| formula | symmetry | functional | hole effective mass in the Fröhlich model [m_e] | Fröhlich effective mass for electrons [m_e] |
|---|---|---|---|---|
| B3 beryllium sulfide | - | DFT-r2SCAN | 0.78 | 0.39 |
| Ba3Te2Se | P-3m1 | DFT-r2SCAN | 0.62 | 0.43 |
| InNbO4 | P2/c | DFT-r2SCAN | 2.2 | 1.3 |
| Zn2SeS | P-4m2, #115 | DFT-r2SCAN | 0.64 | 0.16 |
| Al3GaP4 | P-43m, #215 | DFT-r2SCAN | 0.68 | 0.64 |
| bismuth oxyselenide | I4/mmm, #139 | DFT-r2SCAN | 0.94 | 0.20 |
| barium antimonate | P-31m, #162 | DFT-r2SCAN | 3.3 | 0.44 |
| barium ditelluride | I4/mcm, #140 | DFT-r2SCAN | 0.46 | 0.56 |
| GaAl3O6 | R-3 | DFT-r2SCAN | 4.0 | 0.40 |
| orthorhombic perovskite scandium aluminate | - | DFT-r2SCAN | 1.9 | 4.6 |
| HfGeTe4 | Cmc21, #36 | DFT-r2SCAN | 0.42 | 0.36 |
| Zn2GeSiP4 | I-4, #82 | DFT-r2SCAN | 0.47 | 0.56 |